DFT results

PBE+D3 run on orthorhombic InGaAlSb3(100) (Imm2, No. 44), 4.4 Å thick (remark: doubtful: it includes the strain energy of another functional's geometry) finished: γ_surf = 0.5 J/m^2